First-principles data

Compound & Space group & Case & Method & Remark & Result \\
\hline
CoTa2Ti2 & No. 139 & Ti_Co[0] defect, 25-site supercell & BEEF-vdW & - & total magnetic moment per cell 0.001 Bohr magnetons; highest spin moment of any atom 0.000 Bohr magnetons \\
Mo2Zn3O9 & No. 11 & Ir_Zn defect (site 2 of 3), site fraction 1/6 & r²SCAN & - & total magnetic moment per cell 1 Bohr magnetons \\
AlSr3O4F & No. 140 & Ge_Al defect, site fraction 1/4 & PBEsol & doubtful: the moment doesn't fit the electron count, so bands are partly filled on this k-mesh & total magnetic moment per cell 0.889 Bohr magnetons; highest spin moment of any atom 0.136 Bohr magnetons \\
gamma-GaSe & No. 160 & Hf_Ga defect (site 2 of 2), site fraction 1/14 & PBEsol+SOC & - & total magnetic moment per cell 0.980 Bohr magnetons; highest spin moment of any atom 0.386 Bohr magnetons; highest atom-resolved orbital moment mL in absolute value 0.118 Bohr magnetons \\
CrZnScO4 & No. 74 & Sc_Zn[0] defect, 28-site supercell & HSE06 & doubtful & total magnetic moment per cell 0.000 Bohr magnetons; highest spin moment of any atom 2.792 Bohr magnetons \\
MoNa4N2O2 & No. 2 & Cl_O defect (4-fold site), site fraction 1/8 & r²SCAN & - & total magnetic moment per cell 1 Bohr magnetons \\
ScInAlN3 & P2/m & neutral In vacancy (site 2 of 2), 48-atom cell & r²SCAN & doubtful & total magnetic moment per cell 1.052 Bohr magnetons \\
chalcopyrite AlCuS2 & No. 122 & vanadium-on-Cu substitution, site fraction 1/10 & PBEsol & - & total magnetic moment per cell 4 Bohr magnetons; highest spin moment of any atom 2.560 Bohr magnetons \\